With r2SCAN, we obtain for K substituting for Ru in amorphous Ru50Zr50 (mean over sites) (remark: not checked against measurements; a learned potential made the glass) an energy of substitution with K and Ru chemical potentials taken from the bulk elements of 4.50 eV.
Calculations on Sb substituting for Ta in amorphous Ta75Si25 (mean over sites) with PBEsol on r2SCAN geometries (remark: not checked against measurements; a learned potential made the glass) yield an energy of substitution with Sb and Ta chemical potentials taken from the bulk elements of 1.20 eV.
With rev-vdW-DF2, we obtain for a substitutional Nb atom in the top layer of Ru(10-10) (remark: this method missed its lab check on pure metals) a Nb_Ru defect formation energy with chemical potentials from solid Nb and solid Ru of -1.10 eV and an energy of segregation from the corresponding site 4.6 Å deep to this site (negative if favorable) of -0.50 eV.
Calculations on the Ti5Si3(0001) slab with one Sb atom substituted at the Ti site 3.8 Å below its Si/Ti-terminated surface with RPBE on rescaled rev-vdW-DF2 geometries (remark: the same calculation in rev-vdW-DF2 missed its lab check on pure metals) yield a ΔE_sub (Sb from SbH3(g) − 3/2 H2(g), Ti to Ti(s)) of 2.17 eV.
Calculations on K substituting for Ti in amorphous TiN (mean over sites) with PBEsol on r2SCAN geometries (remark: not checked against measurements; a learned potential made the glass) yield an energy of substitution with K and Ti chemical potentials taken from the bulk elements of 4.33 eV.
With RPBE on rescaled rev-vdW-DF2 geometries, we obtain for one iridium atom incorporated on the cobalt sublattice of CoSi at 0.9 Å below the Co/Si-terminated (100) face (remark: the same calculation in rev-vdW-DF2 missed its lab check on pure metals; the clean slab may be magnetic) a reaction energy for substituting Ir for Co, consuming solid Ir and forming ferromagnetic solid Co of -0.32 eV.
Calculations on the δ-Ni2Si(100) slab in which one Ni atom 3.8 Å below the Ni-terminated surface is replaced by Zr (axes b < a < c) with rev-vdW-DF2 (remark: this method missed its lab check on pure metals; the clean slab may be magnetic; a whole plane shifted sideways, so it may depend on the slab's size) yield a reaction energy for substituting Zr for Ni, consuming solid Zr and forming ferromagnetic solid Ni of 0.99 eV.
Calculations on the TiSi(210) slab with one Ni atom substituted at the Ti site 0.8 Å below its Si/Ti-terminated surface (axes b < c < a) with rev-vdW-DF2 (remark: this method missed its lab check on pure metals) yield a substitutional formation energy referenced to ferromagnetic solid Ni and to solid Ti of 1.45 eV and an energy of segregation from the corresponding site 5.1 Å deep to this site (negative if favorable) of -0.70 eV.
With BEEF-vdW on rescaled rev-vdW-DF2 geometries, we obtain for substitutional Ir on the Si site 2.3 Å below the Mo/Si-terminated (110) surface of tetragonal MoSi2 (remark: the same calculation in rev-vdW-DF2 missed its lab check on pure metals) an Ir_Si defect formation energy with chemical potentials from solid Ir and solid Si of 2.26 eV and an energy of segregation from the corresponding site 4.5 Å deep to this site (negative if favorable) of -0.58 eV.
Calculations on Rh substituting for one Si atom at a depth of 2.7 Å in Si-terminated IrSi(011) (axes b < a < c) with rev-vdW-DF2 (remark: this method missed its lab check on pure metals; a whole plane shifted sideways, so it may depend on the slab's size) yield a Rh_Si defect formation energy with chemical potentials from solid Rh and solid Si of 3.29 eV.
With r2SCAN, we obtain for Sn substituting for Ru in amorphous Ru72B28 (mean over sites) (remark: not checked against measurements; a learned potential made the glass) an energy of substitution with Sn and Ru chemical potentials taken from the bulk elements of 0.40 eV.
With RPBE on rescaled rev-vdW-DF2 geometries, we obtain for Ru in place of one Al atom in the top plane of the Al/Ru-terminated RuAl(110) surface (remark: the same calculation in rev-vdW-DF2 missed its lab check on pure metals) a Ru_Al defect formation energy with chemical potentials from solid Ru and solid Al of 2.03 eV.